r²SCAN gives a dilute B solute in Tc3C2 [P-6m2] a heat of solution of B on C's site of -0.96 eV, a heat of solution of B on C's site at saturation of -0.10 eV and a change of volume by one atom of B on C's site of 1.0 Å³.